First-principles data

An O atom (neighbours Ga at 1.86 Å (which has 4 O), In at 2.16 Å (6 O), In at 2.16 Å (6 O)) in amorphous oxide of In and Ga in the atomic ratio 2:1 (lower-energy rearrangement of defect-free quenched sample 1, with a broadening of 1 eV, photon energies calibrated to the peak measured for ZnO) was studied in r2SCAN with a full core hole (remark: such values missed their lab check; a learned potential made the glass), where its O K-edge XAS peak position (5th of 5 peaks) equals 546.5 eV.